formula, space group, system, theory, remark, result, experimental value
C1 N2 Nb1 V2, No. 44, -, LDA, -, electronic DOS in a window of about ±0.4 eV centered on the Fermi energy 0.328 states/eV per atom, -
ZrTiPd2Cu2Al2, P-4m2, -, PBEsol, -, incompressibility 157 GPa, -
Cu2 S3 Si1, No. 36, -2% biaxial strain in the (001) plane, HSE06, -, calculated E_gap 2.34 eV, unstrained Cu2 S3 Si1 (phase not stated): band gap 2.56 eV
Tl2CdZnF6, P4/mmm, +2.4% biaxial strain in the (001) plane, r2SCAN, -, cell volume per atom 16.1 Å³ per atom, -
C1 Ga1 O1 Sc1, No. 166, -, PBEsol, -, cell volume per atom 11.8 Å³ per atom, -
Al1 B3 P2 Sb2, No. 35, -, r2SCAN, -, cell volume per atom 17.0 Å³ per atom, -
C3 Ge1 Mo1 Ti1, No. 156, +1.6% biaxial strain in the (0001) plane, OFR2, -, electronic DOS in a window of about ±0.4 eV centered on the Fermi energy 0.199 states/eV per atom, -
Ba5 Mg1 S6, No. 12, -, SevenNet-0 (machine-learned potential), without LO-TO splitting, top zone-centre optical mode 238 cm-1, -
Mo1 Nb1 Pd1 Zr1, No. 216, -, r2SCAN, -, dimensionless electron–phonon coupling λel-ph 0.443; electron MFP at room temperature 4.119 nm, -
Cd1 S4 Te2 Zn5, No. 156, -, r2SCANh, -, cell volume per atom 23.4 Å³ per atom, -
Na2 Ni3, No. 12, -, r2SCAN, doubtful, frequency of the highest optical mode at Γ in the computed cell 326.1 cm-1, -
Au1 Sn1, No. 191, on the lattice of CuSn, MACE-MPA-0 (machine-learned potential), without LO-TO splitting, top zone-centre optical mode 247 cm-1, -